Computed values

Q: What does DFT (LDA) give for Cs2ZnCdAs2 in P-4m2 (remark: doubtful: it includes the strain energy of another functional's geometry)?
A: The mixing energy relative to CsCdAs and CsZnAs in the P4/nmm structure is 22.25 meV atom⁻¹.

Task: estimate the hybrid DFT (HSE06) result for Cs4ZnCd3As4 in I-42m.
Answer: mixing energy relative to CsCdAs and CsZnAs in the P4/nmm structure 7.546 meV atom⁻¹